r2SCAN ΔSCF on r2SCAN+rVV10 geometries run on pristine molybdenum (110) substrate, Cl atom (bonded to 3 Mo of the surface; one of 4 alike) of reacted SnCl4 (split into Sn (on Mo) and 4 × Cl (on Mo)), surface coverage 0.89 nm⁻² (remark: its lab check passed, but had no case like this; other products may be lower) finished: Cl 2p3/2 BE (vs. E_F, one-point calibration to experiment) = 199.33 eV